With HSE06, we obtain for BaGe3Mg4 [P4/mmm] (cell and coordinates from the r²SCAN meta-GGA) (remark: its Fermi surface is small, so slight doping could change this greatly) a ρ₀λ product along a (constant mean free path approximation) of 219 ×10⁻¹⁶ Ω m², a product of bulk resistivity and electron mean free path for current along c, with constant mean free path of 256 ×10⁻¹⁶ Ω m² and a ρ×λ figure of merit (constant mean free path, from the isotropic average of the conductivity tensor) of 230 ×10⁻¹⁶ Ω m². With transition-state theory on rev-vdW-DF2//r²SCAN+rVV10, we obtain for the reaction CHO2* → CHO* + O* at a full inhibitor layer of HCOOH (bound by HCOOH → CHO2* + ½ H2; 7.4 per nm²) on clean tungsten (110) surface (A = 1.48 nm² per cell) (remark: r2SCAN+rVV10 missed its lab check on layers' densities and losses; a higher saddle may lie on the way; the loss may only thin the layer; the product can fall back, so it assumes a further step that takes 1 s; the products may lie far above their lowest places; with estimated vibrations) a log10(r_net / s⁻¹) per site at 150 °C, competing reactions neglected of -18.1, a log10(r_net / s⁻¹) per site at 250 °C, competing reactions neglected of -14.7, a log10(r_net / s⁻¹) per site at 350 °C, competing reactions neglected of -12.4 and a log10(r_net / s⁻¹) per site at 450 °C, competing reactions neglected of -10.8. Calculations on an O atom (bonded to 1 In, 1 Ga and 2 Zn; 3.75 Å from the defect) at interstitial H (charge -1; as a hydroxyl; nearest metals Zn at 2.4 Å, Ga at 2.4 Å, Zn at 2.5 Å, In at 2.7 Å and In at 2.8 Å) in non-crystalline InGaZnO4 with HSE06 on r²SCAN geometries (remark: such values missed their lab check; a learned potential made the glass; metals trap two of the electrons, and in HSE06 such forms are almost never as stable as charge +1) yield a ¹⁷O quadrupole coupling constant (C_Q) of -3.14 MHz. With dielectric-dependent r²SCAN hybrid on r²SCAN geometries, we obtain for the (0001) Shockley partial with b = 1/3⟨1-100⟩ and 30° character in zinc monoxide [P63mc] (Burgers vector 1/3⟨1-100⟩, line along ⟨11-20⟩, glide plane (0001), core structure: glide set, unreconstructed, dipole array with cores 15 Å apart) (remark: the same calculation in HSE06 missed its lab check) an energy of the highest occupied state above the bulk valence band maximum, taken over both cores, for a bulk band gap of 3.36 eV of 1.06 eV and an E_LUMO − E_VBM(bulk), lowest over both cores (bulk Eg = 3.36 eV) of 3.09 eV. Calculations on gallium-doped wurtzite Al0.67Sc0.33N (50% of cation sites) (unstressed, one Ga24Sc16Al8N48 SQS, +P to −P along the lowest unconstrained path located, 48 f.u. switched) with r2SCAN (remark: not checked against measurements) yield an energy barrier for polarization reversal of 75.7 meV per formula unit. Calculations on an O atom (bonded to 1 In, 1 Ga and 2 Zn; 3.42 Å from the defect) at interstitial H (charge -1; as a hydroxyl; nearest metals Zn at 2.5 Å, In at 2.6 Å, In at 2.6 Å, Zn at 2.9 Å and Ga at 3.0 Å) in amorphous 2:2:1 indium-gallium-zinc oxide with r2SCAN (remark: such values missed their lab check; a learned potential made the glass; metals trap two of the electrons, and in HSE06 such forms are almost never as stable as charge +1; includes a lasting rearrangement of the glass) yield a ¹⁷O quadrupole coupling constant (C_Q) of 1.88 MHz and an electric-field-gradient (EFG) asymmetry η of 0.46. Calculations on the reaction Ru(tmm)(CO)3 → Ru(tmm)(CO)2* + CO (Ru(tmm)(CO)3 = tricarbonyl(trimethylenemethane)ruthenium) at a full inhibitor layer of pivalic acid (bound by tBuCOOH + NH2* → C5H9O2* + NH3; 3.4 per nm²), less one molecule per cell, on amorphous Si3N4, surface groups: 4.3 NH2/nm² + 4.3 NH/nm² (A = 1.16 nm² per cell) with HSE06-D3(BJ)//r²SCAN+rVV10 (remark: not checked against measurements; an unconfirmed saddle; its edge-sharing tetrahedra may be unusually reactive; one patch of a glass that a learned potential made; the slab has a lower form) yield an ETS − E(separated reactants) of 2.17 eV, an activation barrier from the adsorbed state of 2.89 eV and a shift of the transition-state energy by the inhibitor, inhibited less uninhibited surface, each at its best site of 1.33 eV. Calculations on *CCHCHC + *O → *CCHCC + *OH on Mo(110) with harmonic transition-state theory on optB88-vdW//rev-vdW-DF2 (remark: the same calculation in rev-vdW-DF2 missed its lab check on barriers) yield a log10 of the site-normalized forward rate constant in s⁻¹ at unit coverages, 200 °C of -10.5, a log10 of the site-normalized forward rate constant in s⁻¹ at unit coverages, 300 °C of -6.4, a log10 of the site-normalized forward rate constant in s⁻¹ at unit coverages, 400 °C of -3.5 and a 300 °C reverse rate constant per site at unit coverages, log10(k/s⁻¹) of 3.4. Calculations on monoclinic (P21/c) Hf0.5Zr0.5O2 with Dy on 18.8% of the cation sites and compensating vacancies on 4.69% of the O sites (stress-free, one quasi-random Hf13Zr13Dy6O61 cell) with HSE06 yield an orientationally averaged static dielectric constant, clamped cell of 17.5, a lowest principal clamped static permittivity ε^S of 15.7, a middle principal static relative permittivity at fixed strain of 18.0 and a highest principal static relative permittivity at constant strain of 19.0. Calculations on the reaction GeF3(OH)(g) + e⁻ → GeF3(g) + OH⁺(g) + 2e⁻ with r²SCAN-D4//ωB97X-D3(BJ) (remark: not checked against measurements) yield a thermochemical threshold at 0 K of 17.21 eV. Calculations on gaseous Te(OMe)2 (name: dimethoxotellurium) with PBE0-D3(BJ)//ωB97X-D3(BJ) (remark: not checked against measurements) yield an IE_v of 8.16 eV, an adiabatic ionization energy (AIE) of 7.87 eV, an AEA of 1.25 eV and a vertical detachment energy of the anion of 2.62 eV. With PBEsol, we obtain for a 2-atom Sn cluster on TiN(111), with a full layer of NH in the places of the next N (unreacted with the surface) (remark: the same calculation in r2SCAN+rVV10 missed its lab check; an idealized termination) an energy of the heaped or upright form less the flat-lying form of 0.98 eV. Calculations on polar orthorhombic (Pca21) HfO2 with Y on 6.25% of the cation sites and Ta on 6.25% of the cation sites (stress-free, one quasi-random Hf28Y2Ta2O64 cell) with HSE06 on r²SCAN+rVV10 geometries (remark: not checked against measurements) yield a theoretical E_gap (counting any defect levels) of 5.39 eV. With LAK on r²SCAN geometries, we obtain for an In atom (bonded to 5 O; 3.50 Å from the defect) at an O vacancy holding one H (charge +1; as H on metal; the missing O was bonded to 2 In, 1 Ga and 1 Zn; nearest metals Zn at 1.9 Å, In at 2.2 Å, Ga at 2.4 Å, In at 2.6 Å and Zn at 3.1 Å) in amorphous 2:1:2 indium-gallium-zinc oxide (remark: such values missed their lab check, which had only other elements; a learned potential made the glass) a ¹¹⁵In C_Q of 288 MHz. With a mean-field microkinetic model on r²SCAN+rVV10//rev-vdW-DF2 (worse than guessing on published processes), we obtain for the RhF6/purge/SiH3Cl/purge sequence for thermal RhSi ALD on MnP-structured RhSi(011) with Si termination (cell axes b < a < c) (doses: 10 Pa for 2 s then 100 Pa for 10 s, with 5 s purges) (remark: this model missed its lab check; some by-products' volatility is assumed; saturation is unsure, as dense layers rebuild the surface; a dose's limit may be the assumed depth at some temperatures; near this end, the outcome rests on a by-product's vapour pressure, which is very unsure) a minimum ALD-window substrate temperature (50–400 °C scanned) of 175 °C. With LDA, we obtain for calcium-doped wurtzite ZnO (25% of cation sites) ((0001) film, εxx = εyy = -1%, single SQS cell (Zn36Ca12O48)) (remark: not checked against measurements) a k_t² of 15.7 %. With transition-state theory on r²SCAN+rVV10, we obtain for the reaction O-[C4H12NSi]* + Hf(NMe2)4 → O-Hf(NMe2)3* + [C4H12NSi]NMe2 (Hf(NMe2)4 = tetrakis(dimethylamido)hafnium) at a full inhibitor layer of bis(dimethylamino)dimethylsilane (bound by SiMe2(NMe2)2 + H* → SiC4H12N* + C2H7N; 2.1 per nm²), less one molecule per cell, on amorphous SiO2 with 4.1 OH per nm² (1.45 nm² cell, gas at 10 Pa) (remark: not checked against measurements; one patch of a glass that a learned potential made; the reference layer relaxed to a lower form; the slab has a lower form; with estimated vibrations) a log10 of the pre-exponential factor for the reaction from the adsorbed state in s⁻¹ at 250 °C of 9.9 and a base-10 logarithm of the unimolecular rate constant from the adsorbed state in s⁻¹ at 250 °C of -4.4. Calculations on Zn at the Σ11 (113)[1-10] symmetric tilt grain boundary of fcc Ir (solute concentration at the boundary of 1 atom/0.86 nm²) with PBEsol (remark: only its sign in r2SCAN was checked against measurements) yield a free-surface minus interface segregation energy per solute atom (Rice-Wang, negative = embrittling), with the most stable site on either fracture surface of -1.13 eV. With r²SCAN with HSE06 band edges, we obtain for a copper substitutional on titanium in lead zirconate titanate 50/50 [R3m] (chemical potentials referenced to the elemental phases) (remark: not checked against measurements) a formation energy with the Fermi level at midgap of 8.06 eV and an equilibrium charge state for a mid-gap Fermi level of -2 e. Calculations on the reaction Ti(N(CH3)2)* → Ti* + N(CH3)2* on Al-terminated Al3Ti(110) with r²SCAN+rVV10//rev-vdW-DF2 (remark: the same calculation in rev-vdW-DF2 missed its lab check; the program warned about an electronic state) yield an Ea from the adsorbed reactant of 0.95 eV. Calculations on t-phase Hf0.5Zr0.5O2 (P42/nmc) with 6.25% Y (cation-site basis) and 1.56% compensating O vacancies (O-site basis) (on a (111) polar-phase template at +1% epitaxial strain, in its own energetically favored orientation, one Hf15Zr15Y2O63 quasirandom configuration) with r²SCAN+rVV10 (remark: the tetragonal cell is distorted, and is tetragonal only on average) yield an O effective coordination number of 3.4 and a d_mean(O), bond length of 2.150 Å. Calculations on gaseous MoCp2Me2⁺ (doublet, cation of: bis(cyclopentadienyl)dimethylmolybdenum) with ωB97X-D3(BJ) yield a q_Hirshfeld(Mo) of 0.62 e, a net Hirshfeld charge per cyclopentadienyl (Cp) ligand of 0.29 e, a Hirshfeld partial charge on each Me ligand of -0.10 e, a spin population (Hirshfeld) of the molybdenum atom of 0.84, a lowest Hirshfeld spin population on one cyclopentadienyl ligand of 0.04 and a highest Hirshfeld spin population on one cyclopentadienyl ligand of 0.05. With ωB97X-D3(BJ), we obtain for gaseous Ru(MeCp) (name: (methylcyclopentadienyl)ruthenium) a zero-point energy of 3.015 eV. Calculations on CH3N(C)CH2CHNC on the mixed aluminum/cobalt-terminated CoAl (110) surface with RPBE//rev-vdW-DF2 (remark: the same calculation in rev-vdW-DF2 missed its lab check) yield a formation energy referenced to gas-phase CH4, NH3 and H2 of 7.77 eV.